Simulation summary

r2SCAN+rVV10 gives MnSe (space group P-43m, No. 215) a largest atomic moment of 4.23 μB, a magnetisation of 0.58 T and a lead of parallel spins over the best other order of -355 meV per magnetic atom.
HSE06 hybrid DFT gives hexagonal ZnS a calculated least direct gap of 3.44 eV. Experimentally, it has a band gap of 3.91 eV (2H, 2 K, gap at Gamma).
HSE06 hybrid DFT predicts that half-Heusler TmPtSb (remark: 4f levels left out) has a calculated least direct gap of 0.67 eV.
r2SCAN meta-GGA predicts that ZnMo$_6$Se$_8$ Chevrel phase has a volume of 20.7 Å³/atom.
GGA-PBE predicts that KB$_3$O$_5$ (space group Cc, No. 9) has a magnetic moment of 0.00 μB/atom.
rev-vdW-DF2 predicts that TlO (space group P4mm) has a formation energy of -0.47 eV/atom.
r2SCAN meta-GGA gives Cs$_2$NaAlF$_6$ (space group Fm-3m, No. 225) a density of 4.49 g/cm³ and a cohesive energy of 4.56 eV/atom.
r2SCAN+D4 gives Cl$_2$O (space group I4$_1$/amd, No. 141) a formation energy of 0.16 eV/atom.
r2SCAN meta-GGA gives BiPt$_2$ScO$_8$ (space group C2/m, No. 12) a calculated band gap of 0.88 eV.
mBJ predicts that Hg$_2$SnF$_6$ (space group P-1, No. 2) has a calculated excess of the least direct gap over the band gap in mBJ of 0.36 eV.
GGA-PBE predicts that Hf$_3$Pt$_{15}$Sn$_2$ (space group P4/mmm, No. 123) has a volume of 16.6 Å³/atom.
HSEsol gives Fr$_2$HfCl$_6$ (space group I4/mmm, No. 139) a calculated band gap of 5.63 eV.
r2SCAN meta-GGA gives LiAlAsCl$_7$ (space group P6$_3$mc, No. 186) a volume of 29.2 Å³/atom.
GGA-PBE gives CsEuI$_3$ (space group Pnma, No. 62) a largest atomic moment of 6.91 μB, a magnetisation of 0.32 T and a lead of parallel spins over the best other order of 0.0 meV per magnetic atom.
r2SCAN meta-GGA predicts that V$_3$Ge$_2$Si$_4$ (space group I4/mmm, No. 139) has a calculated band gap of 0.00 eV.
GGA-PBE gives CeCu2Ge2 (space group I4/mmm) a density of 7.74 g/cm³, an energy above competing phases of -70 meV/atom, a cohesive energy of 4.28 eV/atom and a states at Fermi level of 1.15 per eV per atom.
r2SCAN meta-GGA gives Na$_2$GeB$_3$ (space group R-3m, No. 166) a density of 2.78 g/cm³, an energy above competing phases of 49 meV/atom and a cohesive energy of 4.20 eV/atom.
r2SCAN meta-GGA gives Lu$_2$Mn$_2$FeGaSi$_4$ (space group P4/mnc, No. 128) a largest atomic moment of 2.41 μB, a magnetisation of 0.00 T and a size of the spin polarisation at Fermi level of 0.0 %.
r2SCAN+rVV10 gives FrSrSb (space group P-6m2, No. 187) a formation energy of -0.70 eV/atom.
r2SCAN meta-GGA predicts that cristobalite-type BPO$_4$ has a magnetic moment of 0.00 μB/atom.
r2SCAN+rVV10 predicts that CsInI2 (space group Pmma) has a magnetic moment of 0.00 μB/atom.
GGA-PBE predicts that Be$_5$B$_2$ (space group I4$_1$/amd, No. 141) has a density of 2.17 g/cm³, a cohesive energy of 4.41 eV/atom and a states at Fermi level of 0.05 per eV per atom.
r2SCAN+rVV10 predicts that CrS (space group R-3, No. 148) has a formation energy of -0.77 eV/atom. In the lab, CrS (phase not stated) shows a formation enthalpy of -155.64 kJ/mol (298 K).
GGA-PBE gives Pb$_5$O$_4$Te (space group P2$_1$/m, No. 11) a density of 8.00 g/cm³, an energy above competing phases of 25 meV/atom and a cohesive energy of 3.90 eV/atom.